With r²SCAN, we obtain for HfTi3Br10I2 (Cm, monoclinic) (remark: doubtful: it includes the strain energy of another functional's geometry) a mixing enthalpy with respect to Amm2 Ti2Br5I and Amm2 Hf2Br5I of -31.13 meV atom⁻¹.